{"compound": "loss of one O atom from adsorbed MoOBr to the surface, forming MoBr* and O*, on Si-terminated MoSi2(112) in the tetragonal phase", "method": "harmonic transition-state theory on RPBE//rev-vdW-DF2", "log10(k_f/s⁻¹) at 200 °C": 1.0, "log10(k_f/s⁻¹) at 300 °C": 3.1, "log10(k_f/s⁻¹) at 400 °C": 4.5, "log10 of the backward rate constant in site⁻¹ s⁻¹ at 300 °C and unit coverages": 3.0}